First-principles data

HSE06 predicts that HCl (space group Fm-3m) (under 1.5 GPa) (remark: doubtful: it includes the strain energy of another functional's geometry) has an enthalpy relative to the Pnma phase of 1350 meV/atom.